Calculated properties

According to scalar-relativistic LDA, an isolated neutral Hf–Ta atom pair (pair energy minus the sum of the isolated-atom energies, lowest state found) (remark: not checked against measurements; lacks spin-orbit coupling, which matters here) has an E<sub>int</sub> at R = 1.1 Å of 149.8 eV, an E<sub>int</sub> at R = 1.2 Å of 90.16 eV, an E<sub>int</sub> at R = 1.3 Å of 53.82 eV, an E<sub>int</sub> at R = 1.4 Å of 30.93 eV, an E<sub>int</sub> at R = 1.5 Å of 16.73 eV and an E<sub>int</sub> at R = 1.6 Å of 8.070 eV. According to binary-encounter-Bethe (BEB) theory on Hartree-Fock orbitals with an ωB97M-V threshold, gaseous VCl4 (name: vanadium tetrachloride) (remark: not checked against measurements; its ionization threshold is unsure; Hartree-Fock's electronic state may differ from DFT's) has an electron-impact TICS at 70 eV of 15.5 Å², an electron-impact TICS at 100 eV of 14.9 Å², an electron-impact TICS at 200 eV of 11.7 Å², an electron-impact TICS at 500 eV of 6.83 Å² and an electron-impact TICS at 1000 eV of 4.13 Å². According to HSE06, interstitial H in a-InGaZnO<sub>4</sub> at a reduced density of 5.24 g/cm³ (Δμ = 0 relative to ½H<sub>2</sub>, E<sub>F</sub> = CBM, sample 3 with 168 atoms) (remark: a learned potential made the glass; the activation energy is too high, to judge by measurements) has a ΔE<sub>f</sub>(min) + ΔE<sub>m</sub>(long-range) for charge state +1 of 0.08 eV. At the r2SCAN+rVV10 level, one H2 molecule in amorphous Si3N4 (at one cell's lowest site, centred 2.46 Å from the nearest atom of the undisturbed glass, closest contact H to N 2.21 Å, at rest) (remark: a learned potential made the glass; for the intact gas, which may also react with the glass) shows a molecular Bader charge of -0.03 e, a molecular bond length d of 0.748 Å, a maximum host-atom displacement of 0.05 Å and a host strain energy of 0.03 eV. At the r2SCAN + Boltzmann transport with a constant mean free path level, intermetallic NbPd<sub>2</sub> (#71) (structure optimized with r2SCAN, axes chosen so that c > b > a) (remark: this method missed its lab check; the mean Hall coefficient's sign depends on the scattering that is assumed; the bands' parts of the mean Hall coefficient nearly cancel, so unequal scattering could change even its sign; so anisotropic that a polycrystal's value can lie far from the mean) shows an ordinary R<sub>H</sub> at 295 K (H ∥ a, low-field limit, negative if electron-like) of -0.400 ×10⁻¹⁰ m³/C, a low-field ordinary Hall constant at 295 K for a field applied along the b direction (positive if hole-like) of -1.07 ×10⁻¹⁰ m³/C, a low-field ordinary R<sub>H</sub> (295 K, H ∥ c) of 0.833 ×10⁻¹⁰ m³/C and an orientationally averaged weak-field ordinary Hall coefficient at 295 K of -0.214 ×10⁻¹⁰ m³/C. At the rev-vdW-DF2//r2SCAN+rVV10 level, the removal of one surface atom as SiCl4(g) on initially bare Si0.5Ge0.5(100), with buckled dimers (p(2×2)), after adsorbing 6.5 HCl per nm² (1.23 nm² supercell) (remark: not checked against measurements; a rebuilt layer, which a real surface needn't reach; an upper bound; one random arrangement of the alloy) shows a ΔE<sub>rem</sub> (minimum over sites found, any ligands supplied by the surface) of 2.20 eV. According to PBE0-D3(BJ)/SMD//B3LYP-D4, the aqueous oxidation of the Si-Si bond of Si(OSiH3)(SiH3)(OH)-SiH3 (a cluster model of silicon with oxygen) by H2O2 (3 additional explicit water molecules, 1 M etchant, stepwise oxidation) (remark: this method missed its lab check) has a ΔG‡(25 °C, largest rise from reactants or any earlier minimum) of 83.7 kJ mol⁻¹ and a log₁₀(k<sub>TST</sub>/s⁻¹) per bond (25 °C, [etchant] = 1 M) of -1.9. At the B2GP-PLYP-D3(BJ)//ωB97X-D3(BJ) level, the gas-phase dissociative ionization e⁻ + GaH2(OEt) → GaH2 + OEt⁺ (rearranged) + 2 e⁻ (remark: not checked against measurements) shows a thermochemical threshold at 0 K of 10.37 eV.